Ga2 Ge1 Mg1 N4 (I4̄2m, No. 121)
functional: hybrid DFT (HSE06)
least vertical distance from the electrons' band to the next, near its edge, in HSE06, up to 5 eV: 1.00 eV

Al2 Cd1 Te4 (Pmn2₁, No. 31), carriers: electrons
functional: hybrid DFT (HSE06)
least vertical distance from the electrons' band to the next, near its edge, in HSE06, up to 5 eV: 0.07 eV